Simulation summary

Hg3(BF4)AsS (space group P3m1)
functional: G0W0 with spin-orbit coupling
calculated band gap: 3.60 eV

monoclinic Pr2Si2S7 (space group P21/c, no. 14)
functional: DFT-r2SCAN
remark: 4f levels left out
calculated band gap: 2.72 eV

monoclinic GeTeSe (space group Cc, no. 9)
functional: r2SCAN+rVV10
calculated band gap: 1.03 eV

tetragonal Sn2CuNi11Te4 (space group P4mm, no. 99)
functional: DFT-r2SCAN
calculated band gap: 0.00 eV